Crystal & Symmetry & Case & Theory & Result \\
\hline
ordered PbS$_{0.5}$Te$_{0.5}$ & #70 & atomic ordering with I$\bar{4}$m2 symmetry & PET-OMat-S (machine-learned potential) & total energy with respect to the I41/amd-ordered phase 0.000 meV/atom \\
Sr3V2Se7 & I4/mmm & at 3 GPa & DFT-PBEsol & density of states N(E) averaged over approximately E$_F$ ± 0.4 eV 0.590 states/eV per atom; spin polarization near the Fermi level 66.50 %; largest on-site spin moment 1.143 μB \\
WMo4Si3 & I4/mcm & +2.25% shear strain between [100] and [001] & DFT (LDA) & density of states N(E) averaged over approximately E$_F$ ± 0.4 eV 0.638 states/eV per atom; strain energy 2.455 meV/atom; shear stress σ$_s$ 2.514 GPa \\
NdPd2Sn2 & #139 & - & DFT-PBEsol & mean atomic volume 22.2 Å^3/atom \\